HSE06 gives a neutral Pt-on-Al antisite defect in MgPt6Al (P4/mmm, #123) (supercell size: 32 atoms) a density of states N(E) averaged over approximately EF ± 0.4 eV of 0.658 states/eV per atom.
r²SCAN gives a neutral N-on-C antisite defect (next to 3 Hf and 3 V) in Hf5VC2N4 (P3m1, #156) (supercell size: 48 atoms) (remark: doubtful: the cells may differ in a second way, such as a distortion that only some of them made, so their differences needn't come from the stated change) a density of states N(E) averaged over approximately EF ± 0.4 eV of 0.273 states/eV per atom.